- Zn at the Rh(111)/β-Si3N4(0001) coincidence interface, most stable site, one solute atom per 1.56 nm², matched at 25:3 surface cells, rotated by 30°, Si3N4 strained by 2% and 2%: r²SCAN (remark: an idealized interface, with no sites tried inside the Si3N4) distance from the Zn solute to the nearest Rh atom 2.60 Å, distance from the Zn solute to the nearest N atom 3.04 Å, distance from the Zn solute to the nearest Si atom 3.04 Å, q_Bader of the Zn solute 0.53 e, Voronoi polyhedral volume of the Zn solute atom 15.3 Å^3